DFT results

With GGA-PBEsol, we obtain for Au substituting for Mg (next to 8 Mg) in CaMg3 [Fm-3m] (1 in 24) a substitution energy of -0.77 eV.
Calculations on Pb substituting for In in rock-salt InN [Fm-3m] (1 in 16) with GGA-PBE (remark: doubtful: it includes the strain energy of another functional's geometry) yield a substitution energy of 1.47 eV.
With GGA-PBE, we obtain for a gallium substitutional on tin in SnSiO4 [P-42_1m] (1-in-4 replacement) (remark: doubtful: it includes the strain energy of another functional's geometry) a substitution energy of -0.07 eV.
With LDA, we obtain for Fe substituting for Mg in MgO [P42/mnm] (1 in 16) a substitution energy of 4.44 eV.
With r²SCAN, we obtain for an yttrium substitutional on zirconium (site 2 of 2) in Zr3HfO8 [Pmm2] (1-in-6 replacement) a substitution energy of 2.45 eV.
With PET-OMat-S (machine-learned potential), we obtain for a zirconium substitutional on titanium in BST50 [Amm2] (1-in-6 replacement) a substitution energy of -0.80 eV.
With GGA-PBE, we obtain for As substituting for Si (site 3 of 5) in W4GeSi7 [Amm2] (1 in 14) a substitution energy of 1.14 eV.
With rev-vdW-DF2, we obtain for a cadmium substitutional on lithium (3-fold site) in SnCaLi [P-6m2] (1-in-12 replacement) (remark: doubtful: it includes the strain energy of another functional's geometry) a substitution energy of -0.12 eV.
With GGA-PBEsol, we obtain for a phosphorus substitutional on selenium (8-fold site) in Cu3Se2 [Cmm2] (1-in-12 replacement) a substitution energy of 0.30 eV.
Calculations on Se substituting for Bi in CaCdBiF [P4/nmm] (1 in 8) with MACE-MPA-0 (machine-learned potential) yield a substitution energy of -1.57 eV.
Calculations on a chlorine substitutional on selenium in antifluorite lithium selenide (1-in-16 replacement) with BLYP (remark: doubtful: it includes the strain energy of another functional's geometry) yield a substitution energy of 1.72 eV.
With rVV10, we obtain for a silicon substitutional on indium in Ga3InSe4 [P3m1] (1-in-4 replacement) (remark: doubtful) a substitution energy of 1.13 eV.
With rVV10, we obtain for a bismuth substitutional on tellurium in Ge4S2SeTe [Pm] (1-in-4 replacement) a substitution energy of 1.09 eV.
With WC, we obtain for a sulfur substitutional on phosphorus in Al5PAs4 [R3m] (1-in-4 replacement) (remark: doubtful: it includes the strain energy of another functional's geometry) a substitution energy of 0.17 eV.
With PET-OMat-S (machine-learned potential), we obtain for a bismuth substitutional on silicon (site 1 of 6) in AuLaBaSi3 [Amm2] (1-in-12 replacement) a substitution energy of 0.31 eV.
With r²SCAN+SOC, we obtain for a titanium substitutional on hafnium in ZrHfCN [R3m] (1-in-7 replacement) (remark: doubtful: it includes the strain energy of another functional's geometry) a substitution energy of 0.44 eV.
Calculations on an arsenic substitutional on silicon in Ge5Si [I-4m2] (1-in-5 replacement) with revPBE (remark: doubtful: it includes the strain energy of another functional's geometry) yield a substitution energy of 0.26 eV.
With r²SCAN, we obtain for a zinc substitutional on aluminum (site 2 of 3) in Al6Re [Cmcm] (1-in-24 replacement) (remark: doubtful: it includes the strain energy of another functional's geometry) a substitution energy of 0.19 eV.
With MACE-MPA-0 (machine-learned potential), we obtain for a tin substitutional on boron in a sheet of boron nitride (1-in-16 replacement) a substitution energy of 4.04 eV.
With r²SCAN, we obtain for a nitrogen substitutional on oxygen (3-fold site) in RuSc2LaO6 [R3] (1-in-24 replacement) (remark: doubtful: it includes the strain energy of another functional's geometry) a substitution energy of 2.79 eV.
Calculations on a magnesium substitutional on bismuth (next to 1 Se and 5 Te) in BiSbSeTe2 [P1] (1-in-6 replacement) with PBE+D3 (remark: doubtful: it includes the strain energy of another functional's geometry) yield a substitution energy of -0.98 eV.
With MS2, we obtain for a bismuth substitutional on selenium in PtSeTe [P3m1] (1-in-9 replacement) (remark: doubtful: it includes the strain energy of another functional's geometry) a substitution energy of 0.20 eV.
With PET-OMAD-S (machine-learned potential), we obtain for a zirconium substitutional on niobium in NbTaO5 [P2/m] (1-in-4 replacement) a substitution energy of -0.14 eV.
With GGA-PBE, we obtain for a zinc substitutional on lithium in lithium nickel oxide [I4_1/amd] (1-in-8 replacement) a substitution energy of 1.42 eV.
With r²SCAN+rVV10, we obtain for a bismuth substitutional on germanium in Ge3Si3N8 [P-6] (1-in-6 replacement) (remark: doubtful: it includes the strain energy of another functional's geometry) a substitution energy of 5.36 eV.
With PET-OMat-S (machine-learned potential), we obtain for an antimony substitutional on silicon in Ge3SiO8 [C2/m] (1-in-4 replacement) a substitution energy of 4.21 eV.
With GGA-PBE, we obtain for substitutional cadmium (site 1 of 2) in 9R lithium [R-3m] (1-in-48 replacement) a substitution energy of -0.76 eV.
With WC, we obtain for a tungsten substitutional on titanium in vacancy-ordered double perovskite rubidium hexachlorotitanate (1-in-4 replacement) (remark: doubtful: it includes the strain energy of another functional's geometry) a substitution energy of 4.01 eV.
Calculations on an iron substitutional on nickel in C15 Ni2Sc (1-in-16 replacement) with PET-OMat-S (machine-learned potential) yield a substitution energy of 0.50 eV.
Calculations on a bismuth substitutional on cobalt in Ni2CoS4 [I4_1/amd] (1-in-4 replacement) with PET-OMat-S (machine-learned potential) yield a substitution energy of 2.29 eV.
Calculations on As substituting for Ge in Si4GeC3 [P-43m] (1 in 4) with LDA (remark: doubtful: it includes the strain energy of another functional's geometry) yield a substitution energy of -1.46 eV.
Calculations on a ruthenium substitutional on titanium (site 2 of 2) in ZrTi2CrN4 [P1] (1-in-8 replacement) with GGA-PBE (remark: doubtful: it includes the strain energy of another functional's geometry) yield a substitution energy of 4.42 eV.